Crystal & Symmetry & Functional & Remark & Magnetization M [μB per atom] \\
\hline
Ho$_3$Sc$_2$Al$_4$ & No. 193 & DFT-r2SCAN & 4f moments left out & 0.1 \\
Sr3Bi2S5F2 & Imm2 & DFT-HSE06 & - & 0.0 \\